Calculated properties

At the r2SCAN+rVV10 level, LaBi5 [Cmmm] shows a ΔHf of -0.35 eV atom⁻¹.

At the r²SCAN level, CuAg2Zn5 [I4/mmm] shows a real part of the dielectric constant at a wavelength of 633 nm of -14 and an imaginary part of the dielectric constant at a wavelength of 633 nm of 16.